Simulation summary

Q: What does PBEsol give for a two-dimensional crystal of aluminum oxide chloride (AlOCl)?
A: The formation energy from the elements is -2.44 eV/atom.